Simulation summary

1. Pnma TiSi(001) on P21/c HfO2(10-1): r2SCAN+rVV10 with HSE06 band edges (remark: this method failed a lab check: a barrier's change between two metals on one substrate) n-type SBH 1.45 eV, p-type SBH 4.21 eV
2. Ba3As2O8(0001) (R-3m) on top of ZnGa2O4(111) (Fd-3m): r2SCAN+rVV10 work of separation W_sep 1.97 J/m², shortest distance across the interface 1.92 Å, interface dipole Δ -2.10 eV
3. Ca dissolved in Cu at 900 K: r2SCAN grain boundary segregation free energy -1.30 eV, most negative segregation energy -1.51 eV, misfit volume ΔV 14.2 Å³
4. Co3Si6H (space group No. 166): r2SCAN calculated density 4.46 g/cm3, energy of cohesion 4.70 eV/atom, total density of states (TDOS) at EF 0.244 per eV per atom
5. P42/mnm GeO2(110) on P63/mmc AgAlO2(10-10): r2SCAN+rVV10 work of separation W_sep 0.467 J/m², shortest distance across the interface 2.48 Å, interface dipole Δ -0.0158 eV
6. ZrO2(100) (P42/nmc) on top of HfO2(100) (P42/nmc), fit 3: r2SCAN+rVV10 work of separation W_sep 3.58 J/m², shortest distance across the interface 2.07 Å, interface dipole Δ -0.241 eV
7. Rb2Te(111) (Fm-3m) on top of AgGaSe2(103) (I-42d): r2SCAN+rVV10 work of separation W_sep 0.452 J/m², shortest distance across the interface 2.65 Å, interface dipole Δ -1.81 eV
8. Fm-3m NaF(100) on C2/m In2Ge2O7(010): r2SCAN+rVV10 work of separation W_sep 0.811 J/m², shortest distance across the interface 2.16 Å, interface dipole Δ -1.14 eV
9. Ti3ZrPb2Ca2O12 (space group No. 75): r2SCAN magnetic moment per atom 0.00 Bohr magnetons per atom
10. BL VS2: r2SCAN+rVV10 normal stiffness Kn 65.0 GPa/nm, ks 17.6 GPa/nm, vertical distance between the layers' facing surface atoms 3.15 Å
11. PtSi gate electrode on a-HfSiO4: r2SCAN (remark: a learned potential made the glass; this method failed a lab check: effective work function on HfO₂) effective metal work function 4.61 eV
12. P4/mmm TiAl(101) on Fm-3m CaO(100): r2SCAN+rVV10 with HSE06 band edges (remark: this method failed a lab check: a barrier's change between two metals on one substrate) n-type SBH 1.68 eV, p-type SBH 3.64 eV
13. MgS(100) (Fm-3m) on a Ca2Al2O5(110) (Ima2) substrate: r2SCAN+rVV10 with HSE06 band edges VBM of MgS relative to Ca2Al2O5 -0.736 eV, CBM of MgS relative to Ca2Al2O5 -2.19 eV
14. PbZrO3(100) (Pbam) with a Pt(110) (Fm-3m) overlayer: r2SCAN+rVV10 with HSE06 band edges (remark: this method failed a lab check: a barrier's change between two metals on one substrate) n-type SBH 2.46 eV, p-type SBH 1.07 eV
15. Ho3Pt2Al4 (space group P-6): PBEsol shear elastic modulus 48 GPa, modulus of elasticity 125 GPa
16. W4V4Ti3ScB8C4 (space group No. 25): r2SCAN shear elastic modulus 200 GPa, modulus of elasticity 487 GPa
17. LiCl(100) (Fm-3m) on a HfO2(100) (Pca21) substrate: r2SCAN+rVV10 with HSE06 band edges VBM of LiCl relative to HfO2 -0.0236 eV, CBM of LiCl relative to HfO2 1.83 eV
18. Fe(110)/lithium niobate-structured LiTaO3(10−10): r2SCAN+rVV10 (remark: this method failed a lab check: a work of adhesion's change between two substrates) work of separation W_sep 1.59 J/m², min(W_sep, 2γ_metal) 1.59 J/m², wetting angle 116 degrees
19. Ti5Si4 (space group No. 62): r2SCAN volume per atom 15.1 Å^3/atom
20. Fm-3m Cu(111) on Pnma NiSi(011): r2SCAN+rVV10 work of separation W_sep 3.02 J/m², shortest distance across the interface 2.20 Å, Φ(Cu) − Φ(NiSi) 0.174 eV
21. Ta6LiC6F2 (space group No. 51): r2SCAN volume per atom 11.4 Å^3/atom
22. TiInCuTe3 (space group No. 11): r2SCAN calculated energy band gap 0.00 eV
23. NaBr(110) (Fm-3m) on a PtS(100) (P42/mmc) substrate, fit 3: r2SCAN+rVV10 with HSE06 band edges VBM of NaBr relative to PtS -2.02 eV, CBM of NaBr relative to PtS 1.76 eV
24. Ba2Nb5O9(001) (P4/mmm) on top of BaZrO3(100) (Pm-3m): r2SCAN+rVV10 (remark: this method failed a lab check: work of separation) work of separation W_sep 2.66 J/m²
25. CuBr(110) (F-43m) on a CdP2(100) (Pna21) substrate: r2SCAN+rVV10 with HSE06 band edges VBM of CuBr relative to CdP2 -0.224 eV, CBM of CuBr relative to CdP2 -0.154 eV
26. Cr5ZnSe8 (space group No. 216): r2SCAN maximum local magnetic moment 3.42 Bohr magnetons, magnetization 0.63 T, modulus of the electron spin polarization P(EF) 100 %, energy gain of the FM state over the most stable alternative spin configuration 18 meV per magnetic atom
27. LiF(100) (Fm-3m) on top of Ar(100) (Fm-3m), fit 2: r2SCAN+rVV10 work of separation W_sep 0.0853 J/m², shortest distance across the interface 3.59 Å, interface dipole Δ -0.0211 eV
28. Pb(001) on Mo2N(001) (anti-anatase structure): r2SCAN+rVV10 work of separation W_sep 1.77 J/m², min(W_sep, 2γ_metal) 0.933 J/m², wetting angle 0 degrees, interface spacing 2.37 Å
29. LiCl(100) (Fm-3m) on a 4H SiC(11-20) substrate: r2SCAN+rVV10 with HSE06 band edges VBM of LiCl relative to SiC -3.32 eV, CBM of LiCl relative to SiC 1.43 eV
30. PbW on amorphous Al2O3: r2SCAN (remark: a learned potential made the glass) vacuum WF of the gate electrode with the dielectric removed 3.95 eV, W_sep (unrelaxed) 0.253 J/m²
31. Fm-3m NaF(100) on Pnma Ca3SiO(001): r2SCAN+rVV10 work of separation W_sep 0.354 J/m², shortest distance across the interface 2.34 Å, interface dipole Δ -1.38 eV
32. GeO2(10-10) (P3121) on top of TlCl(110) (Pm-3m): r2SCAN+rVV10 shortest distance across the interface 2.19 Å, interface dipole Δ 1.18 eV